{"compound": "monoclinic Hg7Se2Te5", "space_group": "Cm", "system": "Bi dopant on a Te site (BiTe) (site 2 of 5), 6.67% Bi", "method": "r2SCAN", "lattice constant a [Å]": 15.19, "lattice constant b [Å]": 4.556, "lattice constant c [Å]": 13.74, "mean distance from the doped site to its 4 nearest neighbours [Å]": 2.819, "change in volume per atom [%]": 0.222}
{"compound": "orthorhombic Y2ScN3", "space_group": "Cmc21", "method": "r2SCAN", "lattice constant a [Å]": 11.75, "lattice constant b [Å]": 6.734, "lattice constant c [Å]": 4.828}
{"compound": "triclinic TiNb2V3N6", "space_group": "P1", "method": "PBEsol", "lattice constant a [Å]": 4.192, "lattice constant b [Å]": 5.144, "lattice constant c [Å]": 6.023}
{"compound": "trigonal Hf6NiPd5Ga6", "space_group": "P3", "system": "far pair", "method": "r2SCAN", "lattice constant a [Å]": 7.097, "lattice constant c [Å]": 13.81, "shortest distance between the two Ni atoms [Å]": 4.321}
{"compound": "monoclinic Ta2W3Mo2", "space_group": "C2/m", "method": "r2SCAN", "lattice constant a [Å]": 9.585, "lattice constant b [Å]": 4.512, "lattice constant c [Å]": 5.311}
{"compound": "monoclinic CaAl4O7 (calcium dialuminate)", "space_group": "C2/c", "system": "Ni dopant on an Al site (NiAl) (site 2 of 2), 1 in 16", "method": "HSE06", "lattice constant a [Å]": 12.89, "lattice constant b [Å]": 8.893, "lattice constant c [Å]": 5.457, "mean distance from the doped site to its 4 nearest neighbours [Å]": 1.835, "change in volume per atom [%]": 0.464}
{"compound": "MgSnPAs", "space_group": "I212121", "system": "Ge substituting for As, 1 in 8", "method": "r2SCAN", "lattice constant a [Å]": 5.989, "lattice constant b [Å]": 6.008, "lattice constant c [Å]": 11.74, "mean distance from the doped site to its 4 nearest neighbours [Å]": 2.664, "change in volume per atom [%]": 0.422}
{"compound": "orthorhombic RuWO5", "space_group": "Amm2", "method": "r2SCAN", "lattice constant a [Å]": 3.728, "lattice constant b [Å]": 3.913, "lattice constant c [Å]": 12.32, "density [g/cm³]": 6.740, "mean distance to the nearest neighbour [Å]": 1.876, "shortest distance between two atoms [Å]": 1.779}